Computed values

Ba₂MnO₃ in No. 164, at 16 GPa by DFT (r2SCAN) -> magnetic moment per atom 0.8 μ_B/atom
FeNiF6 in R-3, on the lattice of FePdF6 by hybrid DFT (HSE06) (remark: doubtful: the cells may be in different spin or electronic states, so their differences needn't come from the stated change) -> magnetic moment per atom 0.8 μ_B/atom
B2 CoFe in Pm-3m, +0.8% uniaxial strain along [001] by rVV10 -> magnetic moment per atom 2.3 μ_B/atom; vs experiment: unstrained CoFe (ordered CsCl type, Pm-3m): saturation moment per atom 2.5 μB (298 K, atomically ordered, approximate value)
CrPt9Au2 in P4/mmm by DFT (PBEsol) (remark: doubtful) -> magnetic moment per atom 0.2 μ_B/atom